Computed values

* FeCu₄Au₅ intermetallic (No. 123): r²SCAN average QTAIM charge of Fe 0.72 e, average QTAIM charge of Cu 0.35 e, average QTAIM charge of Au -0.42 e
* Sc8PdIn3 (P63mc): r²SCAN average QTAIM charge of Sc 1.32 e, average QTAIM charge of Pd -3.19 e, average QTAIM charge of In -2.44 e
* dravite (NaMg₃Al₆Si₆O₁₈(BO₃)₃(OH)₄): r²SCAN average QTAIM charge of O -1.66 e
* Mg₂Ni₂Zn intermetallic (No. 71): r²SCAN average QTAIM charge of Mg 1.55 e, average QTAIM charge of Ni -1.36 e, average QTAIM charge of Zn -0.38 e
* silver telluride AgTe₂ (No. 194): r²SCAN+rVV10 average QTAIM charge of Ag 0.17 e, average QTAIM charge of Te -0.08 e
* Mg₅PtAu₄ intermetallic (No. 123): r²SCAN average QTAIM charge of Mg 1.62 e, average QTAIM charge of Pt -1.83 e, average QTAIM charge of Au -1.57 e
* hafnium zinc carbide Hf₂ZnC (No. 166): r²SCAN average QTAIM charge of Hf 1.63 e, average QTAIM charge of Zn -1.04 e, average QTAIM charge of C -2.23 e
* francium uranium sulfide Fr₂U₃S₈ (No. 12): r²SCAN+rVV10 average QTAIM charge of Fr 0.86 e, average QTAIM charge of U 2.17 e, average QTAIM charge of S -1.03 e
* C₁₂H₁₇OP (No. 4): r²SCAN+rVV10 average QTAIM charge of C -0.17 e, average QTAIM charge of H 0.03 e, average QTAIM charge of P 3.05 e, average QTAIM charge of O -1.52 e
* Na2Cu2B12O21 (C2/c): r²SCAN+U average QTAIM charge of Na 0.91 e, average QTAIM charge of Cu 1.30 e, average QTAIM charge of B 2.43 e, average QTAIM charge of O -1.60 e
* calcium iron silver nitride Ca₂FeAgN (No. 123): r²SCAN average QTAIM charge of Ca 1.36 e, average QTAIM charge of Fe 0.23 e, average QTAIM charge of Ag -1.25 e, average QTAIM charge of N -1.70 e
* Y4PtAg3 (P4/mmm): r²SCAN average QTAIM charge of Y 1.64 e, average QTAIM charge of Pt -2.01 e, average QTAIM charge of Ag -1.51 e
* RuO2 (P21/c): r²SCAN average QTAIM charge of Ru 1.84 e, average QTAIM charge of O -0.92 e
* FeSb₂Se₄ (No. 12): r²SCAN+rVV10 average QTAIM charge of Fe 0.99 e, average QTAIM charge of Sb 1.02 e, average QTAIM charge of Se -0.76 e
* Ag₃Zn₁₂Ga intermetallic (No. 123): r²SCAN average QTAIM charge of Ag -0.36 e, average QTAIM charge of Zn 0.10 e, average QTAIM charge of Ga -0.14 e
* strontium magnesium gold germanide SrMg₂AuGe (No. 107): r²SCAN average QTAIM charge of Sr 1.40 e, average QTAIM charge of Mg 1.48 e, average QTAIM charge of Au -2.21 e, average QTAIM charge of Ge -2.14 e